First-principles data

HfN6Ti5 (space group P2/m) | LAK | DOS within ~0.4 eV of E_F 0.413 states/eV per atom